Simulation summary

NaNpSn2Cl8 (P-1) / r²SCAN+rVV10 / Nv at 300 K: 4.4e+20 cm⁻³ / ΔE to next VB (same spin): 0.08 eV / E_VBM − E_VBM(opposite spin): 1.32 eV